Calculated properties

| Formula | Space group | System | Functional | Remark | Result |
|---|---|---|---|---|---|
| Au₄TeSe₅ | I4/m | - | DFT-HSE06 | - | calculated bandgap 0.00 eV |
| spinel Mg₂GeO₄ | - | -2% biaxial strain in the (001) plane | DFT (LDA) | - | E_strain 8.246 meV per atom; average in-plane stress (tensile positive) -6.870 GPa |
| GeSiC2 | P-6m2 | +1% uniaxial strain along [1-100] | PET-OMAD-S+D3(BJ) (machine-learned potential) | - | E_strain 1.652 meV per atom; stress along the uniaxial loading direction (positive for tension) 3.971 GPa |
| rubidium magnesium indium bromide RbMgInBr₆ | P312 | - | optPBE-vdW | - | calculated smallest valence-to-conduction band gap at the same k-point 2.561 eV |
| Cs2AlH5 | P4/mmm | - | SevenNet-0 (machine-learned potential) | - | E_form -0.27 eV/atom |
| LaYCu₂ intermetallic | Amm2 | on the lattice of LaYPd2 | DFT-HSE06 | - | calculated bandgap 0.00 eV |
| In2GaAlP4 | R3m | - | WC | doubtful: it includes the strain energy of another functional's geometry | E_form -0.32 eV/atom |
| CsRbAu2Br2F4 | Cm | on the lattice of CsRbAu2Cl2F4 | DFT-PBEsol | without LO-TO splitting | highest Γ-point phonon frequency 576 cm⁻¹ |
| LiInSSe | I2₁2₁2₁ | -3% uniaxial strain along [100] | DFT-r2SCAN | - | mean atomic volume 24.3 Å³ per atom |
| Ba₃In₂As₃P | C2 | at 3 GPa | PET-OMat-S (machine-learned potential) | without LO-TO splitting | highest Γ-point phonon frequency 302 cm⁻¹ |
| zirconium tin platinum sulfide ZrSnPtS₆ | Cm | - | rVV10 | - | wavenumber of the lowest-lying optical phonon at the Brillouin zone centre (negative if imaginary) 53.61 cm⁻¹ |
| lanthanum copper silicide LaCuSi₃ | I4mm | - | vdW-DF2 | - | electronic density of states near the Fermi level (within about 0.2 eV) 0.390 states/eV per atom |